r2SCAN meta-GGA run on La5Co2Cu in I4/mcm finished: nearest-neighbour Co–Co distance = 2.89 Å, d_NN(La–Co) = 2.94 Å, d_NN(La–Cu) = 3.33 Å
HSE06 hybrid DFT run on CdZnTe2 in I-42d, #122 finished: calculated minimum direct band gap = 1.88 eV, calculated fundamental gap including spin–orbit effects = 1.58 eV, calculated lowest direct energy gap with spin–orbit effects = 1.58 eV